First-principles data

1. c-boron arsenide, Be substitutional on B paired with a Si substitutional on B (Be_B–Si_B): DFT (r2SCAN) lowest total energy found for defects 4.78 Å apart minus that of the nearest pair in the 0 charge state 0.15 eV